First-principles data

gas-phase dissociation HSCH2CH2SH⁺ → CH2SH⁺ + CH2SH, parent molecule: 1,2-ethanedithiol by ωB97M-V//ωB97X-D3(BJ) (remark: not checked against measurements) → dissociation energy at 0 K 2.24 eV
gas-phase dissociation NbEtCl4⁻ → NbEtCl3 + Cl⁻ by ωB97M-V//ωB97X-D3(BJ) (remark: not checked against measurements) → dissociation energy at 0 K 2.38 eV
gas-phase dissociation BCpCl2⁻ → BCpCl⁻ + Cl by ωB97M-V//ωB97X-D3(BJ) (remark: not checked against measurements) → dissociation energy at 0 K 4.15 eV
the gas-phase dissociation Si(O)MeF⁺ → Si(O)Me + F⁺ by ωB97M-V//ωB97X-D3(BJ) (remark: not checked against measurements) → dissociation energy at 0 K 13.45 eV
the gas-phase dissociation PtOF⁺ → PtO⁺ + F by ωB97M-V//ωB97X-D3(BJ) (remark: not checked against measurements) → dissociation energy at 0 K 2.66 eV
gas-phase dissociation SnCl3(OMe)⁺ → SnCl2(OMe)⁺ + Cl by ωB97M-V//ωB97X-D3(BJ) (remark: not checked against measurements) → dissociation energy at 0 K 1.99 eV
Cl atom loss from gas-phase Te(CF3)Cl⁻ to give Te(CF3)⁻ by ωB97M-V//ωB97X-D3(BJ) (remark: not checked against measurements) → dissociation energy at 0 K 1.98 eV
reaction CF2BrI⁺(g) → CF2Br⁺(g) + I(g) by ωB97M-V//ωB97X-D3(BJ) (remark: not checked against measurements) → dissociation energy at 0 K 0.37 eV
the gas-phase dissociation LuI3⁻ → LuI2 + I⁻ by ωB97M-V//ωB97X-D3(BJ) (remark: not checked against measurements) → dissociation energy at 0 K 2.49 eV
gas-phase dissociation ZrCpBr3⁻ → ZrBr3 + Cp⁻ by ωB97M-V//ωB97X-D3(BJ) (remark: not checked against measurements) → dissociation energy at 0 K 3.91 eV
the gas-phase dissociation Te(NH2)(NEtMe)⁻ → Te(NH2) + NEtMe⁻ by ωB97M-V//ωB97X-D3(BJ) (remark: not checked against measurements) → dissociation energy at 0 K 1.52 eV
gas-phase dissociation GeMe2I2⁻ → GeMeI2 + CH3⁻ by ωB97M-V//ωB97X-D3(BJ) (remark: not checked against measurements) → dissociation energy at 0 K 4.42 eV
gas-phase dissociation BMe(NH2)⁻ → B(NH2) + CH3⁻ by ωB97M-V//ωB97X-D3(BJ) (remark: not checked against measurements; more diffuse functions might bind the anion more) → dissociation energy at 0 K 2.80 eV
gas-phase dissociation GaMe2(CH2tBu)⁺ → GaMe2⁺ + CH2tBu by ωB97M-V//ωB97X-D3(BJ) (remark: not checked against measurements) → dissociation energy at 0 K 0.99 eV
gas-phase dissociation nBu⁺ (rearranged) → 1-C4H8 + H⁺, parent molecule: butyl radical by ωB97M-V//ωB97X-D3(BJ) (remark: not checked against measurements) → dissociation energy at 0 K 7.90 eV
gas-phase dissociation ZrCl3(OtBu)⁺ → ZrCl3 + OtBu⁺ (rearranged) by ωB97M-V//ωB97X-D3(BJ) (remark: not checked against measurements) → dissociation energy at 0 K 1.03 eV
gas-phase dissociation ScEtCl2⁺ → ScCl2 + C2H5⁺ by ωB97M-V//ωB97X-D3(BJ) (remark: not checked against measurements; unsure, as CCSD(T) disagrees) → dissociation energy at 0 K 2.34 eV
gas-phase dissociation TaCl4(OPh)⁺ → TaCl4 + OPh⁺ by ωB97M-V//ωB97X-D3(BJ) (remark: not checked against measurements) → dissociation energy at 0 K 3.36 eV
gas-phase dissociation MoCpCl(CO)3⁻ → MoCpCl(CO)2⁻ + CO by ωB97M-V//ωB97X-D3(BJ) (remark: not checked against measurements) → dissociation energy at 0 K 0.51 eV
reaction AsOCl⁺(g) → AsO⁺(g) + Cl(g) by ωB97M-V//ωB97X-D3(BJ) (remark: not checked against measurements) → dissociation energy at 0 K 1.11 eV
TiHCl + Cl⁺ dissociation channel of isolated TiHCl2⁺ by ωB97M-V//ωB97X-D3(BJ) (remark: not checked against measurements; a ground state's spin is unsure) → dissociation energy at 0 K 8.74 eV
O atom loss from gas-phase NbO(OH)3⁻ to give Nb(OH)3⁻ by ωB97M-V//ωB97X-D3(BJ) (remark: not checked against measurements) → dissociation energy at 0 K 7.60 eV
breakup of the free BaCl⁺ molecular ion into atomic barium and Cl⁺ by ωB97M-V//ωB97X-D3(BJ) (remark: not checked against measurements) → dissociation energy at 0 K 12.66 eV
reaction Al(OH)⁺(g) → Al⁺(g) + OH(g) by ωB97M-V//ωB97X-D3(BJ) (remark: not checked against measurements) → dissociation energy at 0 K 2.27 eV